First-principles data

According to DFT-PBEsol, VGe2 (space group No. 139) (at 3 GPa) has a DOS near EF (about ±0.2 eV) of 0.417 states/eV per atom and an average band velocity magnitude at EF of 4.892 10⁵ m/s.